## monoclinic zirconium(IV) oxide, Ti at the Zr position, charge -2, spin 1, about C1 symmetry, nucleus: Zr with 7 O at 1.98 to 2.32 Å, 3.93 Å from the atom with the most spin
HSE results
remark: hardly checked against measurements for such a metal; the isotropic part lacks core polarization
⁹¹Zr dipolar hyperfine term T (A∥ = a_iso + 2T): 0.37 MHz